orthorhombic CaAg (010) contact on orthorhombic BaSi₂O₅ (100) by r2SCAN+rVV10 with HSE06 band edges (remark: this method failed a lab check: a barrier's change between two metals on one substrate) => n-type barrier height 0.60 eV, p-type barrier height 6.08 eV
Ag (111)/TeO₂ (101) (paratellurite type) by r2SCAN+rVV10 => interface spacing 2.39 angstrom
P42/mnm TaO2(100) on P63/mmc Co(0001) by r2SCAN+rVV10 => work of separation 1.95 J/m², minimum interfacial distance 2.00 angstrom, Φ(TaO₂) − Φ(Co) -0.48 eV
interface between TaS₂ and Si (001) by DFT-r2SCAN => interface energy E_int 0.49 J/m²
a-Zr₀.₉Hf₀.₁O₂ in contact with 4H-SiC by dielectric-dependent PBE0 (remark: a learned potential made the glass) => calculated dielectric film band gap (Eg) 5.576 eV
R-3 BaSnF6(10-10) on P41212 SiO2(001) by r2SCAN+rVV10 with HSE06 band edges => hole barrier from BaSnF₆ into SiO₂ -1.65 eV, electron barrier from SiO₂ into BaSnF₆ -1.45 eV
Ru (0001)/HfGeO₄ (001) (scheelite type) by r2SCAN+rVV10 (remark: this method failed a lab check: a work of adhesion's change between two substrates) => work of separation 1.70 J/m², W_adh (upper limit 2 × metal surface energy) 1.70 J/m², wetting angle 118 °
a-Ga₂O₃ in contact with InGaAs₂ by DFT-r2SCAN (remark: a learned potential made the glass; this method failed its lab check) => density of the dielectric 4.987 g/cm3, ε∞ of the gate dielectric 3.396
β-Mo₂N (101) on cubic ScPtSb (110) by r2SCAN+rVV10 => minimum interfacial distance 2.47 angstrom, dipole-induced potential shift at the interface -0.46 eV
cubic PbSe (110) grown on wurtzite-derived Mg₂PN₃ (100) by r2SCAN+rVV10 with HSE06 band edges => hole barrier from PbSe into Mg₂PN₃ 0.91 eV
interface between NbCr₂ and O-terminated diamond (001) by r2SCAN with HSE06 band edges (remark: this method failed its lab check) => n-type barrier height 3.07 eV, p-type barrier height 2.23 eV
interface between Cr₃Si and 6H-SiC (0001) by DFT-r2SCAN => interface energy E_int 2.73 J/m²
interface between LaH₂ and 3C-SiC (001) by r2SCAN with HSE06 band edges (remark: this method failed its lab check) => n-type barrier height 0.66 eV, p-type barrier height 1.57 eV
AlP/Al₀.₈₇₅Ga₀.₁₂₅As₀.₃₁₂₅P₀.₆₈₇₅ heterostructure on Al₀.₆₈₇₅Ga₀.₃₁₂₅P(001) by HSE06+SOC => electron barrier from AlP into Al₀.₈₇₅Ga₀.₁₂₅As₀.₃₁₂₅P₀.₆₈₇₅ 0.110 eV, hole barrier from AlP into Al₀.₈₇₅Ga₀.₁₂₅As₀.₃₁₂₅P₀.₆₈₇₅ -0.368 eV, calculated bandgap of AlP 2.237 eV, calculated bandgap of Al₀.₈₇₅Ga₀.₁₂₅As₀.₃₁₂₅P₀.₆₈₇₅ 1.979 eV
D03 LaMg₃ (100) contact on monoclinic HfO₂ (101̄) by r2SCAN+rVV10 with HSE06 band edges (remark: this method failed a lab check: a barrier's change between two metals on one substrate) => n-type barrier height 1.17 eV, p-type barrier height 4.49 eV
a-HfSiO₄/Ga₃Ta interface by DFT-r2SCAN (remark: a learned potential made the glass; this method failed a lab check: effective work function on HfO₂) => effective work function of the metal on the dielectric 4.206 eV
Pt/GaAs junction, Pt(001) on GaAs(001), with Se_As at the interface, 0.78×10¹⁴ cm⁻² by DFT-r2SCAN (remark: the reference site may not be converged; an idealized interface; this method failed its lab check on Si and Ge) => bulk-to-interface segregation energy ΔE_seg (GaAs bulk reference) -0.95 eV
InₓGa₁₋ₓSb (x = 0.3125)/In₀.₆₂₅Ga₀.₃₇₅As₀.₇₅Sb₀.₂₅ heterostructure on GaSb(001) by HSE06+SOC => electron barrier from In₀.₃₁₂₅Ga₀.₆₈₇₅Sb into In₀.₆₂₅Ga₀.₃₇₅As₀.₇₅Sb₀.₂₅ -0.676 eV, hole barrier from In₀.₃₁₂₅Ga₀.₆₈₇₅Sb into In₀.₆₂₅Ga₀.₃₇₅As₀.₇₅Sb₀.₂₅ 0.423 eV, calculated bandgap of In₀.₃₁₂₅Ga₀.₆₈₇₅Sb 0.351 eV, calculated bandgap of In₀.₆₂₅Ga₀.₃₇₅As₀.₇₅Sb₀.₂₅ 0.098 eV
MAX-phase Ti₂GaN (0001) on cubic Ho₂O₃ (100) by r2SCAN+rVV10 => minimum interfacial distance 1.99 angstrom, dipole-induced potential shift at the interface 1.13 eV
hexagonal AlB₂ (0001) contact on rhombohedral MgPdF₆ (011̄2) by r2SCAN+rVV10 with HSE06 band edges (remark: this method failed a lab check: a barrier's change between two metals on one substrate) => n-type barrier height 1.13 eV, p-type barrier height 3.11 eV
CdₓMg₁₋ₓSe (x = 0.8125)/CdS₁₋ₓTeₓ (x = 0.375) heterostructure on GaSb(001) by HSE06+SOC => electron barrier from Cd₀.₈₁₂₅Mg₀.₁₈₇₅Se into CdS₀.₆₂₅Te₀.₃₇₅ 0.013 eV, hole barrier from Cd₀.₈₁₂₅Mg₀.₁₈₇₅Se into CdS₀.₆₂₅Te₀.₃₇₅ -0.440 eV, calculated bandgap of Cd₀.₈₁₂₅Mg₀.₁₈₇₅Se 1.724 eV, calculated bandgap of CdS₀.₆₂₅Te₀.₃₇₅ 1.297 eV
V (110)/La₂SiO₅ (1̄01) (X1 oxyorthosilicate type) by r2SCAN+rVV10 with HSE06 band edges => n-type barrier height 1.97 eV
Pnnm RuAs2(010) on Imma MgB7(001) by r2SCAN+rVV10 with HSE06 band edges => hole barrier from RuAs₂ into MgB₇ 0.10 eV, electron barrier from MgB₇ into RuAs₂ -1.06 eV
rhombohedral AgInO₂ (011̄2) on hexagonal CdS (101̄0) by r2SCAN+rVV10 => work of separation 0.99 J/m², minimum interfacial distance 2.30 angstrom, dipole-induced potential shift at the interface -0.59 eV